First-principles data

Compound; Space group; Case; Functional; Remark; Result
baddeleyite-type HfO₂; -; interstitial iron (Feᵢ), charge +1, spin 3/2, about Ci symmetry, nucleus: O with 4 Hf at 2.17 to 2.27 Å, 2.61 Å from the atom with the most spin, mean of 2 alike; r²SCAN on HSE06 geometries; -; "quadrupole coupling eQVzz/h of ¹⁷O 1.11 MHz; net spin on the atom (in its Voronoi cell) 0.021 electrons"
bixbyite In2O3; Ia-3; vacancy of In, charge +1, spin 1, on the In site with 6 O at a mean 2.19 Å, about C1 symmetry, nucleus: O with 1 O at 1.31 Å and 1 In at 2.47 Å, 3.66 Å from the atom with the most spin, mean of 2 alike; r²SCAN on HSE06 geometries; "a lower, rearranged state exists; the state is in doubt; the sign means little, as η is near 1"; quadrupole coupling eQVzz/h of ¹⁷O -14.1 MHz